Computed values

A (001) slab of ZrS₂ (space group P2₁/c) (d_slab = 9.3 Å) was studied in PBEsol, where its electron affinity equals 4.3 eV.
The (100) surface of BaBiO2Br (space group I4mm) (4.1 Å film) was studied in PBE, where its electron affinity equals 2.7 eV.
Within PBEsol, a sheet of SnSO4 is found to have an electron affinity of 3.6 eV.
Within PBE, a (0001) slab of β-Sn₃N₄ (d_slab = 3.5 Å) is found to have an electron affinity of 4.9 eV.